Computed values

[GGA-PBEsol] LaPtGe₂ (Cmcm): density of states within about 0.2 eV of the Fermi level = 0.367 states/eV per atom
[r²SCAN] aluminium diboride (P6/mmm), +3% uniaxial strain along [11-20]: density of states within about 0.2 eV of the Fermi level = 0.116 states/eV per atom, energy relative to the unstrained cell = 13.31 meV/atom, uniaxial stress, positive in tension = 16.36 GPa
[r²SCAN] Lu₂Pd₃ZnSi₄ (P-4m2) (remark: doubtful): density of states within about 0.2 eV of the Fermi level = 0.293 states/eV per atom
[r²SCAN] Mn₂CoGe (F-43m), at 16 GPa (remark: doubtful): density of states within about 0.2 eV of the Fermi level = 0.477 states/eV per atom, mean Fermi velocity = 2.509 10⁵ m/s, spin polarisation near the Fermi level = 99.95 %, largest spin moment on one atom = 3.141 μB
[r²SCAN] GaB₄P₅ (R3m), -1.5% biaxial strain in the (0001) plane, other dimensions held: density of states within about 0.2 eV of the Fermi level = 0.089 states/eV per atom, energy relative to the unstrained cell = 6.742 meV/atom, mean in-plane stress, positive in tension = -5.206 GPa
[LDA] FePt₂Ag (P4/mmm), on the lattice of FePt2Zn: density of states within about 0.2 eV of the Fermi level = 0.719 states/eV per atom, mean Fermi velocity = 4.607 10⁵ m/s, spin polarisation near the Fermi level = -16.44 %, largest spin moment on one atom = 2.722 μB, magnetocrystalline anisotropy (positive for an easy axis) = 1.045 meV/atom, magnetocrystalline anisotropy per volume (positive for an easy axis) = 12.21 MJ/m³
[MS2] tungsten monocarbide (P6₃/mmc): density of states within about 0.2 eV of the Fermi level = 0.565 states/eV per atom
[r2SCAN+rVV10] LaIrGe₃ (I4mm): density of states within about 0.2 eV of the Fermi level = 0.285 states/eV per atom
[HSE06] Ni₂Ga₂Se₅ (P-3m1): density of states within about 0.2 eV of the Fermi level = 0.356 states/eV per atom
[SOGGA] RhPdO₂ delafossite: density of states within about 0.2 eV of the Fermi level = 0.163 states/eV per atom, mean Fermi velocity = 5.362 10⁵ m/s
[HLE17] Co2AlSi2 (P-3m1), -3% biaxial strain in the (0001) plane, other dimensions held: density of states within about 0.2 eV of the Fermi level = 0.252 states/eV per atom
[LDA] Sc₂Cu₆Ge (C2/m): density of states within about 0.2 eV of the Fermi level = 0.536 states/eV per atom
[optB88-vdW] Sr₂WTiO₆ (C2/m), -1.6% uniaxial strain along [100]: density of states within about 0.2 eV of the Fermi level = 0.281 states/eV per atom
[HSE06] Gd₂AgZn (P4/mmm), +2% biaxial strain in the (001) plane, other dimensions held: density of states within about 0.2 eV of the Fermi level = 0.598 states/eV per atom, spin polarisation near the Fermi level = 18.76 %, largest spin moment on one atom = 7.354 μB, energy relative to the unstrained cell = 7.851 meV/atom, mean in-plane stress, positive in tension = 2.430 GPa
[WC] PuZn₂ (Fd-3m): density of states within about 0.2 eV of the Fermi level = 1.714 states/eV per atom, spin polarisation near the Fermi level = 68.75 %, largest spin moment on one atom = 4.946 μB
[HSE06] In₃P₂Sb (I4/mmm): density of states within about 0.2 eV of the Fermi level = 0.397 states/eV per atom
[LDA] Ag₃O₂ (R-3m): density of states within about 0.2 eV of the Fermi level = 0.790 states/eV per atom
[GGA-PBEsol] Cu₃AsSe₄ (I-42m): density of states within about 0.2 eV of the Fermi level = 0.333 states/eV per atom
[vdW-DF-cx] LaCuAuGa₂ (I-4m2): density of states within about 0.2 eV of the Fermi level = 0.577 states/eV per atom
[rVV10] Pu₄BiP₃ (Pm-3m): density of states within about 0.2 eV of the Fermi level = 2.375 states/eV per atom, spin polarisation near the Fermi level = 99.29 %, largest spin moment on one atom = 4.785 μB
[GGA-PBEsol] Sc₂ZrTiCo₄ (P4/mmm): density of states within about 0.2 eV of the Fermi level = 0.659 states/eV per atom, spin polarisation near the Fermi level = 22.31 %, shear modulus (Hill average) = 59.71 GPa, Young's modulus (Hill average) = 157.0 GPa, elastic constant C11 = 212.0 GPa, elastic constant C12 = 100.2 GPa
[vdW-DF3-opt1] L12 NbRu3 (Pm-3m), +2.4% uniaxial strain along [110]: density of states within about 0.2 eV of the Fermi level = 1.171 states/eV per atom, mean Fermi velocity = 4.572 10⁵ m/s
[GGA-PBEsol] AuSn₄ (I4₁/a): density of states within about 0.2 eV of the Fermi level = 0.491 states/eV per atom
[LAK] HfZrSe₆ (Pm), on the lattice of HfZrS6: density of states within about 0.2 eV of the Fermi level = 0.154 states/eV per atom
[r²SCAN] Ca₂Sn₄BiSb₃ (Pm), at 8 GPa (remark: doubtful): density of states within about 0.2 eV of the Fermi level = 0.329 states/eV per atom
[AM05] RuCu₅ (Cmmm), at 5 GPa: density of states within about 0.2 eV of the Fermi level = 0.803 states/eV per atom
[GGA-PBEsol] Ga3Al2N4Sb (Cm), +1% biaxial strain in the (001) plane: density of states within about 0.2 eV of the Fermi level = 0.169 states/eV per atom, mean in-plane stress, positive in tension = 2.020 GPa
[GGA-PBEsol] La₂Ni₄ZnAl₃ (P-4m2): density of states within about 0.2 eV of the Fermi level = 0.791 states/eV per atom
[GGA-PBEsol] MoTlOF₂ (P4/mmm): density of states within about 0.2 eV of the Fermi level = 0.567 states/eV per atom, spin polarisation near the Fermi level = -8.47 %
[LDA] Ni₂MoGe₂Si₄ (C222), on the lattice of Ti2MoGe2Si4: density of states within about 0.2 eV of the Fermi level = 0.586 states/eV per atom
[HLE17] CoNi₂CuSn₄ (P3m1), +3.38% shear strain between [0001] and [11-20]: density of states within about 0.2 eV of the Fermi level = 0.580 states/eV per atom
[HSE06] TiNiCu₄Al₂ (Pmmm), -2% biaxial strain in the (010) plane: density of states within about 0.2 eV of the Fermi level = 0.407 states/eV per atom